Computed values

We ran LDA on CaMgBiI (R3̄m) and found that its hole effective mass (harmonic mean over directions) is 0.301 m0.

We ran PET-OMat-S (machine-learned potential) on CrMn₂Ga (Fm3̄m) and found that its longitudinal wave speed cL in a polycrystal is 5.692 km/s, its isotropic aggregate VS is 3.138 km/s and its Debye temperature from elastic constants is 456.2 K.